{"formula": "Ru(101̄2) GB with S_Ru at the compressed site", "xc": "DFT (r2SCAN)", "segregation energy per defect [eV]": -1.79, "grain boundary formation energy [J/m^2]": -0.66, "excess free volume [angstrom]": 0.620, "area-specific resistance (ASR) [fΩ m²]": 0.504}
{"formula": "C-segregated Σ5(310) boundary in Cu (interstitial position 1)", "xc": "r²SCAN (VASP, on a learned potential's structure, cutoff ev: 450, mesh ang: 45)", "segregation energy per defect [eV]": -0.69, "grain boundary formation energy [J/m^2]": 0.42}
{"formula": "W Σ3(112) GB + C_i (site 1, 2× cell)", "xc": "r²SCAN (VASP, on a learned potential's structure, cutoff ev: 450, mesh ang: 32, semicore: True)", "segregation energy per defect [eV]": -1.74}
{"formula": "S-segregated Σ5(210) boundary in Mo (interstitial position 1)", "xc": "PET-MAD (a learned potential)", "segregation energy per defect [eV]": -2.40, "grain boundary formation energy [J/m^2]": 0.22, "excess free volume [angstrom]": 0.622}
{"formula": "a Σ7(123) grain boundary in Ir with P in hole 2 and N in hole 3", "xc": "LDA (VASP, on a learned potential's structure, mesh ang: 32)", "segregation energy per defect [eV]": -1.66}
{"formula": "S-segregated Σ5(210) boundary in Ir (interstitial position 1)", "xc": "r²SCAN (our DFT code, on a learned potential's structure, grain ang: 15, mesh ang: 45, relaxed ang: 10)", "segregation energy per defect [eV]": -1.88, "grain boundary formation energy [J/m^2]": -0.12}
{"formula": "B-doped W Σ19(116) grain boundary (interstitial site 2)", "xc": "r²SCAN (VASP, on a learned potential's structure, cutoff ev: 450, mesh ang: 32, semicore: True)", "segregation energy per defect [eV]": -3.91, "grain boundary formation energy [J/m^2]": 0.74}
{"formula": "Σ3(111) twin boundary in Ir with N occupying interstitial position 2", "xc": "DFT (r2SCAN)", "segregation energy per defect [eV]": -1.43, "excess free volume [angstrom]": 1.11}
{"formula": "a Σ3(112) grain boundary in W with its roomy atom taken out", "xc": "DFT (r2SCAN)", "segregation energy per defect [eV]": -3.47, "excess free volume [angstrom]": 0.0881}
{"formula": "(101̄2) ruthenium grain boundary (form 2) containing carbon impurities in interstitial position 3 and on the spacious lattice site", "xc": "r²SCAN (our DFT code, on a learned potential's structure, grain ang: 14, mesh ang: 32, relaxed ang: 9)", "segregation energy per defect [eV]": -0.0100, "grain boundary formation energy [J/m^2]": 1.45}
{"formula": "Σ27(552) CSL boundary in molybdenum with interstice 2 occupied by C and the tight-site host atom replaced by S", "xc": "r²SCAN (VASP, on a learned potential's structure, coarse mesh)", "segregation energy per defect [eV]": -2.41}
{"formula": "a Σ3(111) grain boundary in Mo with its tight atom taken out", "xc": "r²SCAN (VASP, on a learned potential's structure, cutoff ev: 450, grain ang: 16, mesh ang: 32, relaxed ang: 11, semicore: True)", "segregation energy per defect [eV]": -3.02, "grain boundary formation energy [J/m^2]": 2.07}
{"formula": "oxygen-decorated Σ11(113) boundary in copper (interstitial site no. 1, supercell of 3 base cells)", "xc": "DFT (r2SCAN)", "segregation energy per defect [eV]": -0.732, "grain boundary formation energy [J/m^2]": -0.0123, "excess free volume [angstrom]": 0.331, "area-specific resistance (ASR) [fΩ m²]": 0.371}
{"formula": "Σ9(221) grain boundary in Rh with H in hole 1 and S in hole 3 and H for its roomy atom and P for its tight atom", "xc": "DFT (r2SCAN)", "segregation energy per defect [eV]": -0.76, "excess free volume [angstrom]": 1.76}
{"formula": "a Σ13(510) grain boundary in Mo with C in hole 1 and O for its roomy atom", "xc": "r²SCAN (VASP, on a learned potential's structure, cutoff ev: 450, mesh ang: 32, semicore: True)", "segregation energy per defect [eV]": -1.64, "grain boundary formation energy [J/m^2]": -0.11}
{"formula": "C-segregated Σ5(310) boundary in Rh (interstitial position 1)", "xc": "r²SCAN (VASP, on a learned potential's structure, cutoff ev: 450, mesh ang: 32, semicore: True)", "segregation energy per defect [eV]": -0.71}
{"formula": "second form of the Σ = 5 (210) CSL boundary in copper with C inserted at interstitial position 2 and O in place of Cu at the roomy position", "xc": "DFT (r2SCAN)", "segregation energy per defect [eV]": -0.81, "grain boundary formation energy [J/m^2]": 0.2, "excess free volume [angstrom]": 0.898, "area-specific resistance (ASR) [fΩ m²]": 0.513}
{"formula": "Σ9(114) grain boundary in Mo with substitutional O at the loose site", "xc": "DFT (r2SCAN)", "segregation energy per defect [eV]": -2.56, "grain boundary formation energy [J/m^2]": 0.17, "excess free volume [angstrom]": 0.530}
{"formula": "a Σ17(530) grain boundary in Cu with S for its tight atom", "xc": "DFT (r2SCAN)", "segregation energy per defect [eV]": -1.10, "grain boundary formation energy [J/m^2]": 0.47, "excess free volume [angstrom]": 0.641, "area-specific resistance (ASR) [fΩ m²]": 0.498}
{"formula": "Ru (101̄3) GB with C segregated to interstitial site 1 and O to interstitial site 2", "xc": "DFT (r2SCAN)", "segregation energy per defect [eV]": -0.85, "grain boundary formation energy [J/m^2]": -0.42, "excess free volume [angstrom]": 0.726}
{"formula": "Σ5 (100) twist boundary in copper with carbon occupying interstice 1 and sulfur replacing the host atom at the compressed site", "xc": "PET-MAD (a learned potential)", "segregation energy per defect [eV]": -0.51, "excess free volume [angstrom]": 0.814}
{"formula": "O-doped Ru (213̄0) GB (interstitial site 1)", "xc": "DFT (r2SCAN)", "segregation energy per defect [eV]": -2.18, "excess free volume [angstrom]": 0.423}
{"formula": "a Σ5(310) grain boundary in Ir with Cl for its roomy atom", "xc": "r²SCAN (our DFT code, on a learned potential's structure, grain ang: 16, mesh ang: 40, relaxed ang: 11)", "segregation energy per defect [eV]": -2.68}
{"formula": "a Σ17(410) grain boundary in Mo with S in hole 1 and O in hole 2", "xc": "LDA (VASP, on a learned potential's structure)", "segregation energy per defect [eV]": -1.76}